First-principles data

La₃Ni₄Sn₂ (space group C2/m, #12) by r2SCAN => plasma energy 2.48 eV, root-mean-square Fermi velocity 3.05 ×10⁵ m/s, ρλ 26.8 ×10⁻¹⁶ Ω m², minimum unscreened plasma frequency 1.85 eV, plasma frequency along the direction where it is highest 3.21 eV, resistivity × MFP along the best axis 17.3 ×10⁻¹⁶ Ω m²